Simulation summary

Sb2SeTe2, sheet, biaxial in-plane strain ε = -3% / r2SCAN (remark: doubtful) / conduction band minimum below the vacuum level 4.21 eV
TlGaTe2 (thallium gallium telluride), sheet, in-plane uniaxial ε = -1.5%, ⊥ shortest lattice translation / PBEsol (remark: doubtful) / conduction band minimum below the vacuum level 4.10 eV
GeBiSbTe4, sheet, biaxial in-plane strain ε = +0.5% / LDA (remark: doubtful) / conduction band minimum below the vacuum level 5.30 eV
ZrNBr, sheet, +2% biaxial strain in its plane / LDA / conduction band minimum below the vacuum level 5.10 eV
In3Al2GaSe6, sheet / HSE06@PBE (remark: doubtful) / conduction band minimum below the vacuum level 4.23 eV
PbBi2Se4, sheet / WC / conduction band minimum below the vacuum level 5.10 eV
WMo2S4TeSe, sheet, -3% biaxial strain in its plane / PBEsol (remark: doubtful) / conduction band minimum below the vacuum level 3.57 eV
WSSe, sheet / HSEsol (remark: doubtful) / conduction band minimum below the vacuum level 3.84 eV
ordered As2Se1.5S1.5, sheet, uniaxial strain of +2% parallel to the shortest primitive vector, no Poisson relaxation / HSE06 (remark: doubtful) / conduction band minimum below the vacuum level 3.36 eV
Ge2SSe, sheet, +1% biaxial strain in its plane / HSE06 / conduction band minimum below the vacuum level 3.12 eV
GaSe, sheet, -0.5% uniaxial strain along a shortest lattice vector / HSE06@PBE / conduction band minimum below the vacuum level 3.65 eV
ScTeCl, sheet, uniaxial ε = +2% along the shortest lattice translation / PBEsol / conduction band minimum below the vacuum level 4.96 eV
ZrTi2SnS8, sheet, biaxial in-plane strain ε = +4% / PBEsol+SOC / conduction band minimum below the vacuum level 5.86 eV
SnBiSbTe4, sheet / HSE06 (remark: doubtful) / conduction band minimum below the vacuum level 4.23 eV
W2MoS5Se, sheet, uniaxial strain of +1% parallel to the shortest primitive vector, no Poisson relaxation / HSE06@PBE (remark: doubtful) / conduction band minimum below the vacuum level 3.75 eV
ZrSe2 (zirconium diselenide), sheet / HSE06 / conduction band minimum below the vacuum level 4.94 eV
SnSSe, sheet / HSE06@PBE (remark: doubtful) / conduction band minimum below the vacuum level 5.12 eV
WPCl, sheet / rSCAN (remark: doubtful) / conduction band minimum below the vacuum level 5.67 eV
Bi2Te2Se, sheet, biaxial in-plane strain ε = +0.8% / r2SCAN+D3(BJ) / conduction band minimum below the vacuum level 4.58 eV
PtSe2, sheet / PBE / conduction band minimum below the vacuum level 4.37 eV
CdSeMoO6, sheet, +1.5% biaxial strain in its plane / LDA / conduction band minimum below the vacuum level 5.59 eV
WS2 (tungsten disulfide), sheet, uniaxial ε = +0.5% along the shortest lattice translation / PBE / conduction band minimum below the vacuum level 3.91 eV
TiS2 (titanium disulfide), sheet / RPBE / conduction band minimum below the vacuum level 5.64 eV
In3Se2S, sheet, +1.5% biaxial strain in its plane / PBEsol+D3(BJ) (remark: doubtful) / conduction band minimum below the vacuum level 4.64 eV
ZrTiSn2S8, sheet, +3% biaxial strain in its plane / LDA / conduction band minimum below the vacuum level 6.60 eV
Ga2In2SeTe5, sheet / PBEsol (remark: doubtful) / conduction band minimum below the vacuum level 4.07 eV
SnGeSb4Te8, sheet, in-plane uniaxial ε = -1.6%, ⊥ shortest lattice translation / PBE (remark: doubtful) / conduction band minimum below the vacuum level 4.82 eV
GeSSe, sheet, in-plane uniaxial ε = +2.4%, ⊥ shortest lattice translation / HSE06 (remark: doubtful) / conduction band minimum below the vacuum level 5.59 eV
HfS2, sheet, +3% uniaxial strain in its plane, at right angles to a shortest lattice vector / PBEsol / conduction band minimum below the vacuum level 5.17 eV
CuCl (copper(I) chloride), sheet / LDA / conduction band minimum below the vacuum level 4.08 eV
WSeTe, sheet / HSE06 / conduction band minimum below the vacuum level 3.25 eV
MoSeTe, sheet / r2SCAN (remark: doubtful) / conduction band minimum below the vacuum level 4.08 eV